Simulation summary

PPt2Se15Sn4Ta2 [Cm], two dopants in close proximity / r²SCAN / average DOS within approximately ±0.4 eV of the Fermi level 0.287 states/eV per atom
RuTi2Zn [P4/mmm], Ga_Zn center, 1 in every 8 substituted / LDA / average DOS within approximately ±0.4 eV of the Fermi level 0.610 states/eV per atom
Ag17Cu3 [P1] / PBEsol (remark: doubtful) / average DOS within approximately ±0.4 eV of the Fermi level 0.246 states/eV per atom
HfLaP2 [R-3m], neutral Va_La center, 28 atoms/cell / PBEsol / average DOS within approximately ±0.4 eV of the Fermi level 0.303 states/eV per atom
AuPd8Sn6 [R-3], Zn_Pd center (12-fold site), 1 in every 16 substituted / r²SCAN / average DOS within approximately ±0.4 eV of the Fermi level 0.330 states/eV per atom
OZr2 [P42/mnm] / MS-B86bl / average DOS within approximately ±0.4 eV of the Fermi level 0.546 states/eV per atom
AsCuNP [C2] / PBEsol / average DOS within approximately ±0.4 eV of the Fermi level 0.065 states/eV per atom / formation energy referenced to the I-42d phases of CuPN2 and CuPAs2 204.2 meV/atom
BaP2Pd2 [Cmme], Pt_Pd center (4-fold site), 1 in every 12 substituted / PBEsol / average DOS within approximately ±0.4 eV of the Fermi level 0.517 states/eV per atom